Calculated properties

Hg$_3$Li in P6$_3$/mmc, hexagonal, neutral lithium-on-mercury antisite defect (LiHg), 24-atom supercell
functional: r2SCAN+SOC
DOS within ~0.4 eV of E$_F$: 0.302 states/eV per atom

A15 Nb$_3$Ge, gallium atom occupying a germanium lattice site (GaGe), doped with 25% gallium
functional: rSCAN
DOS within ~0.4 eV of E$_F$: 1.092 states/eV per atom

PtPdSi$_2$ in Cc, monoclinic, gallium atom occupying a silicon lattice site (GaSi) (site 2 of 4), doped with 6.25% gallium
functional: GGA-PBE
DOS within ~0.4 eV of E$_F$: 0.254 states/eV per atom

IrCo$_2$NiAl$_4$ in Pmmm, orthorhombic, copper atom occupying a cobalt lattice site (CuCo) (site 1 of 2), doped with 12.5% copper
functional: GGA-PBEsol
DOS within ~0.4 eV of E$_F$: 0.431 states/eV per atom
spin polarisation near the Fermi level: 4.39 %
cell spin magnetic moment: 1.63 Bohr magnetons
maximum spin magnetic moment on a single atom: 0.352 Bohr magnetons

Pd5TlAs in P4/mmm, neutral Tl-on-Pd antisite (12-fold site), 28-atom cell
functional: GGA-PBEsol
DOS within ~0.4 eV of E$_F$: 0.299 states/eV per atom

Ca2NiH4 in Cmmm
functional: GGA-PBEsol
DOS within ~0.4 eV of E$_F$: 0.297 states/eV per atom

CuInSe$_2$ in R3m, rhombohedral, cadmium atom occupying an indium lattice site (CdIn), substitution level 1/7
functional: GGA-PBE
DOS within ~0.4 eV of E$_F$: 0.143 states/eV per atom

Ti$_3$Zn$_3$N in Fd$\bar{3}$m, cubic
functional: AM05
DOS within ~0.4 eV of E$_F$: 0.709 states/eV per atom

Pt in Fm$\bar{3}$m, cubic, neutral monovacancy (VPt), 27-atom supercell
functional: PW91
DOS within ~0.4 eV of E$_F$: 1.470 states/eV per atom

rock-salt TiC
functional: GGA-PBEsol
DOS within ~0.4 eV of E$_F$: 0.159 states/eV per atom

Fe$_3$Co in P4/mmm, tetragonal
functional: GGA-PBEsol
DOS within ~0.4 eV of E$_F$: 0.667 states/eV per atom
spin polarisation near the Fermi level: -5.83 %
maximum spin magnetic moment on a single atom: 2.632 Bohr magnetons

CdMnO$_2$ in R$\bar{3}$m, rhombohedral, aluminum atom occupying a manganese lattice site (AlMn), substitution level 1/7
functional: DFT-LDA
remark: not the ground state
DOS within ~0.4 eV of E$_F$: 0.095 states/eV per atom
spin polarisation near the Fermi level: 1.68 %
cell spin magnetic moment: 29.97 Bohr magnetons
maximum spin magnetic moment on a single atom: 4.689 Bohr magnetons

InSbTe$_3$ in P$\bar{1}$, triclinic, germanium atom occupying an indium lattice site (GeIn), substitution level 1/6
functional: r²SCAN
remark: doubtful
DOS within ~0.4 eV of E$_F$: 0.260 states/eV per atom

Ir$_2$NiSi$_6$ in C2/m, monoclinic, neutral vacancy on the nickel sublattice (VNi), 36-atom supercell
functional: r²SCAN
DOS within ~0.4 eV of E$_F$: 0.264 states/eV per atom

TaIrO$_4$ in Pmn2$_1$, orthorhombic, antimony atom occupying a tantalum lattice site (SbTa), doped with 12.5% antimony
functional: r2SCAN+D3(BJ)
DOS within ~0.4 eV of E$_F$: 0.238 states/eV per atom

ZrTaB2 in R-3m, Cl substituting for B, 7.14% Cl
functional: optB88-vdW
DOS within ~0.4 eV of E$_F$: 0.278 states/eV per atom